Simulation summary

formula & symmetry & case & theory & shortest Al-N distance (among the unstrained crystal's neighbours, at the highest stress) [Å] & longest Al-N distance (among the unstrained crystal's neighbours, at the highest stress) [Å] \\
\hline
AlN & F-43m & in tension along [110], other stresses relaxed & r2SCAN & 1.89 & 2.00 \\